| Formula | System | Theory | Remark | Activation barrier relative to the adsorbed state [eV] | ETS relative to the separated reactants [eV] |
|---|---|---|---|---|---|
| (101)-oriented α-cristobalite SiO₂ capped with 4.9 Cl atoms per nm² of surface | reaction HfCl4 → HfCl3* + Cl* (opening one of the surface's Si-O bonds), 1.63 nm² supercell | ωB97M-V//r²SCAN+rVV10 | r2SCAN+rVV10 missed its lab check on barriers | 2.35 | 1.91 |